compound	space group	functional	result
monoclinic Ba2In2SnBi4	C2/m	r2SCAN+rVV10	mean interband ε″ (800–2500 nm) 21
C24H20N2O12	P-1	r2SCAN+rVV10	electron band mass 3.00 m0
tetragonal CaCoAuP	P4/nmm	r2SCAN	average net Bader charge per Ca atom 1.43 e; average net Bader charge per Co atom 0.07 e; average net Bader charge per Au atom -0.53 e; average net Bader charge per P atom -0.96 e
monoclinic RbKTl2I4	P2/m	r2SCAN shifted to the HSE06 gap + SOC	lowest photon energy with direct absorption coefficient α_dir ≥ 1 μm⁻¹ 3.45 eV; calculated absorption onset relative to the band gap 0.09 eV; lowest photon energy with direct absorption coefficient α_dir ≥ 10 μm⁻¹ 3.87 eV; optical absorption coefficient for vertical transitions at a wavelength of 589 nm 0.00 per μm; ideal solar cell efficiency for a 0.5 μm thick absorber with direct absorption only 1.5 %
monoclinic sodium cadmium sulfate	C2/c	r2SCAN shifted to the HSE06 gap	refractive index extrapolated to infinite wavelength 1.60; electronic dielectric constant 2.56; n at 589 nm 1.61; optical birefringence (λ → ∞) 0.019; birefringence at a wavelength of 589 nm 0.020; Abbe value 75
tetragonal Sr2Ni3IrSb4	P-4m2	r2SCAN	EFG tensor eigenvalue V_zz for Sr -0.85 ×10²¹ V/m²; (V_xx − V_yy)/V_zz at the Sr site 0.80; unsigned quadrupole coupling constant (QCC) of Sr 6.30 MHz; highest zero-field quadrupole resonance frequency of the Sr nuclei 0.993 MHz
orthorhombic BaAuZn2	Cmcm	r2SCAN	calculated band gap including spin-orbit coupling 0.00 eV
orthorhombic La3Ru2Ge7	Cmmm	r2SCAN	ρ × λ (worst axis) 45.3 ×10⁻¹⁶ Ω m²